Computed values

crystal  space group  method  remark  top optical phonon [cm-1]
Cr2MoVN4  P-6m2  GGA-PBEsol  without LO-TO splitting  650